wolframite-type ScTaO4 (space group P2/c) by SevenNet-0 (machine-learned potential) => lowest optical phonon at the zone centre (negative if imaginary) 97.74 cm⁻¹